First-principles data

1. gaseous Mo(CO)5(SMe2), name: pentacarbonyl(dimethyl sulfide)molybdenum: ωB97X-D3(BJ) Hirshfeld charge on the Mo atom 0.15 e, least positive Hirshfeld charge on one carbonyl ligand -0.12 e, most positive Hirshfeld charge on one carbonyl ligand -0.05 e, Hirshfeld charge on the dimethyl sulfide ligand 0.21 e
2. gaseous MoF5(hmds)⁻, doublet, anion of: (bis(trimethylsilyl)amido)pentafluoromolybdenum: ωB97X-D3(BJ) Hirshfeld charge on the Mo atom 0.91 e, least positive Hirshfeld charge on one F atom -0.35 e, most positive Hirshfeld charge on one F atom -0.26 e, Hirshfeld charge on the bis(trimethylsilyl)amido ligand -0.49 e, Hirshfeld spin population on the Mo atom 0.81, lowest Hirshfeld spin population on one F atom 0.01